Computed values

FeUCl6 [C2/m] was studied in r2SCAN+U+rVV10, where its volume equals 26.0 Å³/atom.
Ba2NdCu3O6 [P4/mmm] was studied in r2SCAN+U, where its volume equals 15.1 Å³/atom.
Within DFT-r2SCAN, BaLaPd2In4 [Amm2] is found to have a volume of 25.3 Å³/atom.
Within r2SCAN+U, LiAg2MnCl6 [P1] is found to have a volume of 23.3 Å³/atom.